DFT-PBEsol run on Nb3W2Mo [P4/mmm, No. 123] finished: atomic volume = 16 Å³/atom
SevenNet-0 (machine-learned potential) run on Mn3FeIr12 [Im-3m, No. 229] finished: atomic volume = 14 Å³/atom